We ran DFT (r2SCAN) on monoclinic Sr2CePtO6 [C2/m] and found that its energy of the next conduction band above the lowest one is 0.10 eV, its hole effective mass is 2.6 m₀, its effective hole mass for density of states calculations is 5.9 m₀, its effective density of states for holes at T = 300 K is 3.6e+20 cm^-3 and its energy separation between the two highest valence bands is 0.01 eV.

We ran DFT (r2SCAN) on rhombohedral Na2CeTeO6 [R-3] and found that its energy of the next conduction band above the lowest one is 0.05 eV, its hole effective mass is 5.4 m₀, its effective hole mass for density of states calculations is 12 m₀, its effective density of states for holes at T = 300 K is 1.1e+21 cm^-3 and its energy separation between the two highest valence bands is 0.00 eV.

When CeAgCl5 [C2/c] is calculated with r²SCAN+rVV10, the energy of the next conduction band above the lowest one is 0.00 eV, the hole effective mass is 6.0 m₀, the effective hole mass for density of states calculations is 6.8 m₀, the effective density of states for holes at T = 300 K is 4.5e+20 cm^-3 and the energy separation between the two highest valence bands is 0.04 eV.

When rhombohedral Na2UO3(TeO3) [R3] is calculated with DFT (r2SCAN), the energy of the next conduction band above the lowest one is 0.49 eV, the hole effective mass is 3.1 m₀, the effective hole mass for density of states calculations is 3.1 m₀, the effective density of states for holes at T = 300 K is 1.4e+20 cm^-3 and the energy separation between the two highest valence bands is 1.53 eV.